Calculations on an atomically thin sheet of BiSbTe$_3$ (R3m) (N = 2 layers) with PBE+D3(BJ) yield an average distance from each atom to its closest neighbor of 3.051 angstrom, a vertical distance between the top and bottom atoms of 17.53 angstrom and an average interlayer spacing of 10.08 angstrom. Calculations on V$_{\mathrm{Ti}}^{0}$ (site 1 of 2) in BaSr$_2$Ti$_3$O$_9$ (P4/mmm) (30 atoms per supercell) with DFT (PBEsol) yield a mean outward displacement of first-shell atoms from the defect site of 0.102 angstrom and a displacement d$_{max}$ of the most displaced host atom of 0.188 angstrom. Experiment gives HfO2 (phase not stated) an electron affinity of 2.7 eV. With r2SCAN meta-GGA, we obtain for HfO$_2$(100) surface (Pca2$_1$) (film thickness 7.9 Å) a conduction band minimum below the vacuum level of 2.85 eV. With DFT (PBE), we obtain for a thin film exposing the (111) face of Fe$_3$Ga (about 8 Å thick, with manganese in place of the outermost iron) a magnetic moment of 2.16 μB per atom. Calculations on C$_{\mathrm{N}}$ in sinoite (Si$_2$N$_2$O) (on 1 of 12 sublattice sites) with optB88-vdW (remark: doubtful: it includes the strain energy of another functional's geometry) yield a substitutional energy of 3.94 eV. With r2SCAN meta-GGA, we obtain for Pd$_{\mathrm{Ni}}$ (next to 10 Al and 2 Ni) in Ni$_3$Al$_4$ (C2/m) (dopant: Pd, 16.7%) a density of states within about 0.4 eV of the Fermi energy of 0.243 states/eV per atom. When bulk YCBr (C2/m) is measured, the band gap is 0 eV (a metal, no gap). Calculations on an atomically thin sheet of YCBr (C2/m) (thickness 1 layer) with PBE+D3(BJ) yield a calculated bandgap of 0.00 eV. Calculations on Mg$_{10}$CdPb(10$\bar{1}$0) surface (P$\bar{6}$2m) (film thickness 14.3 Å) with DFT-LDA (remark: doubtful) yield a density of states within about 0.2 eV of the Fermi energy of 0.394 states/eV per atom. With r²SCAN+rVV10, we obtain for W2S3Te (Pmn21) (remark: doubtful: it includes the strain energy of another functional's geometry) an E$_f$ of -0.71 eV atom⁻¹. With DFT (PBEsol), we obtain for a thin film exposing the (100) face of NbSiAs (about 10 Å thick, with germanium in place of the outermost arsenic) an average distance from each atom to its closest neighbor of 2.566 angstrom, a vertical distance between the top and bottom atoms of 8.717 angstrom and a nearest-neighbor distance between a substituted site and the rest of the film of 2.670 angstrom. Calculations on PdAu$_2$(001) surface (I4/mmm) (film thickness 12.1 Å) with DFT (PBE) yield an E$_{surf}$ of 0.98 J m-2. Calculations on LaScO$_3$ (C2/m) with MS2 (remark: doubtful: it includes the strain energy of another functional's geometry) yield an E$_f$ of -3.63 eV atom⁻¹. Calculations on InGa$_5$As$_2$P$_4$ (P1) with r2SCAN meta-GGA yield a harmonic mean of the directional hole effective masses of 0.260 m_0. With DFT (PBEsol), we obtain for a neutral Cu-on-Ag antisite in L12 Cu3Ag (Pm-3m) (32-atom cell, Ag-rich) a ΔE$_f$ of -0.35 eV. With PBE0@PBE, we obtain for ordered In$_{0.25}$Ga$_{0.25}$Al$_{0.5}$N (P$\bar{4}$2m) a calculated width of the largest electronic gap close to E$_F$ of 3.767 eV and a calculated electronic gap between occupied and empty levels of 3.767 eV. Calculations on tetragonal scheelite BiVO$_4$(001) surface (I4$_1$/a) (film thickness 8.7 Å) with DFT (PBE) yield a calculated minimum direct band gap of 1.948 eV. With r²SCAN+D3(BJ), we obtain for As$_{\mathrm{C}}$ (next to 3 Si) in ordered Ge$_{0.5}$Si$_{0.5}$C (P3m1) (on 1 of 18 sublattice sites) a calculated width of the largest electronic gap close to E$_F$ of 1.141 eV and a calculated electronic gap between occupied and empty levels of 0.000 eV. With DFT (PBE), we obtain for Ni$_{\mathrm{Pd}}$ in FePd (R$\bar{3}$m) (dopant: Ni, 25%) a density of states within about 0.4 eV of the Fermi energy of 0.944 states/eV per atom, a spin polarization P close to the Fermi level of -62.98 %, a total magnetic moment per cell of 12.78 μB and a largest local spin magnetic moment μ$_{spin}$ of 2.806 μB. Calculations on InAlO$_3$ (R$\bar{3}$c) with DFT (PBE) yield a Voigt–Reuss–Hill shear modulus of 54.27 GPa, a VRH-averaged elastic modulus E of 143.9 GPa, an elastic stiffness coefficient c$_{11}$ of 274.1 GPa, an elastic stiffness coefficient c$_{12}$ of 140.1 GPa, an elastic stiffness coefficient c$_{13}$ of 84.16 GPa and an elastic stiffness coefficient c$_{33}$ of 153.5 GPa. With mBJ, we obtain for Al2InGaO6 (R3) a CBM effective mass of 0.39 m_0. Calculations on Si$_{\mathrm{Al}}$ (site 3 of 3) in Al$_7$Te$_{10}$ (R32) (on 1 of 14 sublattice sites) with PBEsol0 (remark: doubtful) yield a calculated width of the largest electronic gap close to E$_F$ of 1.277 eV. Calculations on PdAuSn$_2$(10$\bar{1}$0) surface (P$\bar{3}$m1) (film thickness 3.7 Å) with SevenNet-l3i5 (machine-learned potential) yield an E$_{surf}$ of 0.45 J m-2. Calculations on an atomically thin sheet of orthorhombic MoO$_3$ (N = 2 layers) with optB88-vdW yield a cleavage energy E$_{cl}$ of 0.49 J m-2. Calculations on V$_{\mathrm{P}}^{0}$ (next to 3 Al and 1 Ga) in ordered In$_{0.25}$Ga$_{0.25}$Al$_{0.5}$P (P3m1) (32 atoms per supercell) with DFT (PBEsol) yield a mean outward displacement of first-shell atoms from the defect site of -0.126 angstrom and a displacement d$_{max}$ of the most displaced host atom of 0.456 angstrom.